Simulation summary

Compound	System	Theory	Remark	Result
pristine RuAl(110)	Cl atom (bonded to Si, and to Ru of the surface; one of 2 alike) of intact adsorbed SiMeCl3, adsorbate coverage of 1.00 per nm²	r2SCAN ΔSCF on r2SCAN+rVV10 geometries	its lab check passed, but had no case like this; at best metastable, as a reacted form is lower	Cl 2p3/2 core-level binding energy (CLBE, Fermi-level reference, aligned to one measured peak) 200.53 eV
bare a-Al2O3	Cl atom (in Cl3Hf; bonded to Hf; Cl-Hf 2.35 Å) of reacted HfCl4 (split into Cl3Hf (on Al and O) and Cl (on Al)), adsorbate coverage of 0.90 per nm²	HSE06 ΔSCF on r2SCAN+rVV10 geometries	its lab check passed, but had no case like this; one small patch, and a learned potential made the glass; other products may be lower	BE(Cl 2p3/2) relative to E_vac of the surface prior to adsorption (single-line experimental calibration) 205.00 eV
hydroxylated monoclinic HfO2 (-111) facet with 2.3 terminal OH and 2.3 μ-OH groups per nm²	Cl atom (in Cl3Zr; bonded to Zr, and to Hf of the surface; one of 2 alike) of reacted ZrCl4 (split into Cl3Zr (on Hf and O) and Cl (on Hf)), adsorbate coverage of 0.76 per nm²	r2SCAN ΔSCF on r2SCAN+rVV10 geometries	its lab check passed, but had no case like this; other products may be lower	BE(Cl 2p3/2) relative to E_vac of the surface prior to adsorption (single-line experimental calibration) 203.77 eV
gaseous chlorine trifluoride (ClF3)	Cl atom (bonded to 3 F), isolated gas-phase molecule	PBEsol ΔSCF on r2SCAN+rVV10 geometries	-	chlorine 2p3/2 ionisation energy referred to the vacuum level and calibrated against one measured line 212.58 eV; ΔBE(Cl 2p3/2) vs. Cl bonded to H in HCl(g) 5.19 eV
bare Ru(0001)	Cl atom (bonded to 3 Ru of the surface) of reacted AlMeCl2 (split into CH3AlCl (on Ru) and Cl (on Ru)), coverage 0.99 per nm²	RPBE ΔSCF on r2SCAN+rVV10 geometries	its lab check passed, but had no case like this; other products may be lower	Cl 2p3/2 core-level binding energy (CLBE, Fermi-level reference, aligned to one measured peak) 198.90 eV
(111) surface of iridium with 25% of its fcc hollows occupied by oxygen in a 2×2 superstructure	Cl atom (bonded to Ir of the surface) of reacted TaCl5 (split into Cl4Ta (on Ir and O) and Cl (on Ir)), adsorbate coverage of 0.98 per nm²	PBEsol ΔSCF on r2SCAN+rVV10 geometries	its lab check passed, but had no case like this; other products may be lower	Cl 2p3/2 core-level binding energy (CLBE, Fermi-level reference, aligned to one measured peak) 196.97 eV
amorphous InGaZnO4 with 6.9 OH per nm²	Cl atom (bonded to Zn of the surface; accepting an H bond from O) of reacted GaCl3 (split into Cl2Ga (on O) and Cl (on Zn)), coverage 0.86 per nm²	r2SCAN ΔSCF on r2SCAN+rVV10 geometries	its lab check passed, but had no case like this; one small patch, and a learned potential made the glass; the surface is metastable, as it has a lower form; other products may be lower	BE(Cl 2p3/2) relative to E_vac of the surface prior to adsorption (single-line experimental calibration) 203.12 eV
Cl-terminated Si(100)-(2×1) (one Cl per dimer atom)	surface Cl atom (bonded to Si of the adsorbate; 2.8 Å above the adsorbate-free surface's top heavy atom) beside reacted SiH2I2 (split into ClH2ISi (with Cl from the slab, with no bond to the surface) and I (on Si)), adsorbate coverage of 0.85 per nm²	HSE06 ΔSCF on r2SCAN+rVV10 geometries	its lab check passed, but had no case like this; other products may be lower	BE(Cl 2p3/2) relative to E_vac of the surface prior to adsorption (single-line experimental calibration) 205.33 eV